Computed values

When a nanosheet of Sb1 Se2 (No. 12) (1-layer) is calculated with r²SCAN+D3(BJ), the cleavage energy is 0.34 J/m2. When Pd1 Zn3(111) (No. 221) (thickness t = 8.8 Å) is calculated with WC (remark: doubtful: it includes the strain energy of another functional's geometry), the surface energy is 1.11 J/m2.